{"compound": "gas-phase dissociation Si(GeH3)(NMe2)3⁺ → Si(GeH3)(NMe2)2⁺ + NMe2", "method": "ωB97M-V//ωB97X-D3(BJ)", "remark": "not checked against measurements", "dissociation energy at 0 K [eV]": 1.85}
{"compound": "gas-phase dissociation As(NH2)(NHtBu)2⁺ → As(NH2)(NHtBu)⁺ + NHtBu", "method": "ωB97M-V//ωB97X-D3(BJ)", "remark": "not checked against measurements", "dissociation energy at 0 K [eV]": 1.29}
{"compound": "gas-phase dissociation GaMe2(hmds)⁻ → GaMe(hmds) + CH3⁻", "system": "hmds: bis(trimethylsilyl)amido", "method": "ωB97M-V//ωB97X-D3(BJ)", "remark": "not checked against measurements", "dissociation energy at 0 K [eV]": 3.32}
{"compound": "gas-phase dissociation LaCl3(PMe3)⁺ → LaCl2(PMe3)⁺ + Cl", "method": "ωB97M-V//ωB97X-D3(BJ)", "remark": "not checked against measurements", "dissociation energy at 0 K [eV]": 2.31}
{"compound": "the gas-phase dissociation Nb(O)H(OiPr)2⁻ → NbH(OiPr)2 + O⁻", "method": "ωB97M-V//ωB97X-D3(BJ)", "remark": "not checked against measurements", "dissociation energy at 0 K [eV]": 6.62}
{"compound": "gas-phase dissociation Hf(vinyl)(NMe2)3⁺ → Hf(NMe2)3⁺ + C2H3", "method": "ωB97M-V//ωB97X-D3(BJ)", "remark": "not checked against measurements", "dissociation energy at 0 K [eV]": 2.04}
{"compound": "gas-phase dissociation Nb(iPr)F4⁺ → Nb(iPr)F3⁺ + F", "method": "ωB97M-V//ωB97X-D3(BJ)", "remark": "not checked against measurements", "dissociation energy at 0 K [eV]": 3.50}
{"compound": "gas-phase dissociation MnCp(CO)2(OH2)⁺ → MnCp(CO)2⁺ + H2O", "method": "ωB97M-V//ωB97X-D3(BJ)", "remark": "not checked against measurements; the double hybrid and the other functionals disagree; a ground state's spin is unsure", "dissociation energy at 0 K [eV]": 0.98}
{"compound": "gas-phase dissociation MnEt(CO)5⁺ → Mn(CO)5 + C2H5⁺", "method": "ωB97M-V//ωB97X-D3(BJ)", "remark": "not checked against measurements; the double hybrid and the other functionals disagree", "dissociation energy at 0 K [eV]": 2.00}
{"compound": "gas-phase dissociation MgCp(iPr)⁺ → MgCp + iPr⁺", "method": "ωB97M-V//ωB97X-D3(BJ)", "remark": "not checked against measurements", "dissociation energy at 0 K [eV]": 2.26}
{"compound": "gas-phase dissociation Zr(GeH₃)Cl₃⁺ (rearranged) → ZrCl₃ + GeH₃⁺", "method": "ωB97M-V//ωB97X-D3(BJ)", "remark": "not checked against measurements", "dissociation energy at 0 K [eV]": 1.32}
{"compound": "splitting of Cr(CO)₄(PF₃)⁺ in vacuum into neutral Cr(CO)₄ and the PF₃ cation", "method": "ωB97M-V//ωB97X-D3(BJ)", "remark": "not checked against measurements; far from the other functionals; a ground state's spin is unsure", "dissociation energy at 0 K [eV]": 5.34}
{"compound": "gas-phase dissociation MoO2H(iPr-amd)⁺ (rearranged) → MoO2(iPr-amd) + H⁺", "system": "iPr-amd: N,N'-diisopropylacetamidinato", "method": "ωB97M-V//ωB97X-D3(BJ)", "remark": "not checked against measurements", "dissociation energy at 0 K [eV]": 9.65}
{"compound": "gas-phase dissociation IrCp(CO)(NCMe)⁺ (rearranged) → IrCp(NCMe)⁺ (rearranged) + CO", "system": "NCMe: acetonitrile", "method": "ωB97M-V//ωB97X-D3(BJ)", "remark": "not checked against measurements; far from the other functionals", "dissociation energy at 0 K [eV]": 2.25}
{"compound": "gas-phase dissociation Ni(CO)3(PMe3)⁻ (in loosely held pieces) → Ni(CO)2(PMe3)⁻ + CO", "method": "ωB97M-V//ωB97X-D3(BJ)", "remark": "not checked against measurements; the double hybrid and the other functionals disagree; the ion is at best metastable; a dipole-bound anion wouldn't show in this basis", "dissociation energy at 0 K [eV]": 0.73}
{"compound": "the gas-phase dissociation TeCl(OSiMe3)⁻ → Te(OSiMe3) + Cl⁻", "method": "ωB97M-V//ωB97X-D3(BJ)", "remark": "not checked against measurements", "dissociation energy at 0 K [eV]": 1.26}
{"compound": "gas-phase dissociation BMe3(PMe3)⁺ → BMe3 + PMe3⁺", "method": "ωB97M-V//ωB97X-D3(BJ)", "remark": "not checked against measurements", "dissociation energy at 0 K [eV]": 0.32}
{"compound": "gas-phase dissociation Cu(nacnac)(NCMe)⁻ → Cu(NCMe)⁻ (as loosely held pieces) + nacnac", "system": "NCMe: acetonitrile, nacnac: N,N'-dimethyl-2,4-pentanediiminato", "method": "ωB97M-V//ωB97X-D3(BJ)", "remark": "not checked against measurements; the ion may have a lower form; the ion is at best metastable; a dipole-bound anion wouldn't show in this basis", "dissociation energy at 0 K [eV]": 2.63}
{"compound": "gas-phase dissociation Se(NH2)(NHtBu)⁻ → Se(NH2) + NHtBu⁻", "method": "ωB97M-V//ωB97X-D3(BJ)", "remark": "not checked against measurements; the ion is at best metastable", "dissociation energy at 0 K [eV]": 1.22}
{"compound": "gas-phase dissociation Te(NMe2)2⁺ → Te(NMe2) + NMe2⁺ (rearranged)", "method": "ωB97M-V//ωB97X-D3(BJ)", "remark": "not checked against measurements", "dissociation energy at 0 K [eV]": 0.36}
{"compound": "gas-phase dissociation La(NH2)(OiPr)2⁺ → La(OiPr)2⁺ + NH2", "method": "ωB97M-V//ωB97X-D3(BJ)", "remark": "not checked against measurements", "dissociation energy at 0 K [eV]": 1.13}
{"compound": "gas-phase dissociation GeCl(NMe2)⁺ → GeCl + NMe2⁺ (rearranged)", "method": "ωB97M-V//ωB97X-D3(BJ)", "remark": "not checked against measurements", "dissociation energy at 0 K [eV]": 0.70}
{"compound": "gas-phase dissociation RuH(iPr-amd)(CO)2⁻ → RuH(CO)2⁻ + iPr-amd", "system": "iPr-amd: N,N'-diisopropylacetamidinato", "method": "ωB97M-V//ωB97X-D3(BJ)", "remark": "not checked against measurements", "dissociation energy at 0 K [eV]": 3.40}
{"compound": "the gas-phase dissociation LaCl2(NiPr2)⁻ → LaCl2⁻ + NiPr2", "method": "ωB97M-V//ωB97X-D3(BJ)", "remark": "not checked against measurements", "dissociation energy at 0 K [eV]": 3.39}
{"compound": "gas-phase dissociation ScH(NEtMe)2⁻ → ScH(NEtMe) + NEtMe⁻", "method": "ωB97M-V//ωB97X-D3(BJ)", "remark": "not checked against measurements", "dissociation energy at 0 K [eV]": 3.44}
{"compound": "gas-phase dissociation AsMe2(tBu)⁺ → AsMe(tBu)⁺ + CH3", "method": "ωB97M-V//ωB97X-D3(BJ)", "remark": "not checked against measurements", "dissociation energy at 0 K [eV]": 2.38}
{"compound": "the gas-phase dissociation ZrH(vinyl)3⁺ (rearranged) → Zr(vinyl)3⁺ (rearranged) + H", "method": "ωB97M-V//ωB97X-D3(BJ)", "remark": "not checked against measurements", "dissociation energy at 0 K [eV]": 2.80}
{"compound": "gas-phase dissociation VO(OEt)3⁺ → V(OEt)3 + O⁺", "method": "ωB97M-V//ωB97X-D3(BJ)", "remark": "not checked against measurements", "dissociation energy at 0 K [eV]": 10.39}
{"compound": "the gas-phase dissociation TiCl4(py)⁺ → TiCl4 + pyridine⁺", "system": "py: pyridine", "method": "ωB97M-V//ωB97X-D3(BJ)", "remark": "not checked against measurements", "dissociation energy at 0 K [eV]": 0.39}
{"compound": "gas-phase dissociation Zr(OMe)4(NHMe2)⁺ (in loosely held pieces) → Zr(OMe)3(NHMe2)⁺ + OCH3", "method": "ωB97M-V//ωB97X-D3(BJ)", "remark": "not checked against measurements; DFT may falsely share the charge between the ion's pieces", "dissociation energy at 0 K [eV]": 1.19}
{"compound": "gas-phase dissociation SiEt(NMe2)3⁺ → SiEt(NMe2)2 + NMe2⁺ (rearranged)", "method": "ωB97M-V//ωB97X-D3(BJ)", "remark": "not checked against measurements", "dissociation energy at 0 K [eV]": 2.76}
{"compound": "the gas-phase dissociation AlH(NMe2)⁺ → AlH + NMe2⁺ (rearranged)", "method": "ωB97M-V//ωB97X-D3(BJ)", "remark": "not checked against measurements", "dissociation energy at 0 K [eV]": 1.54}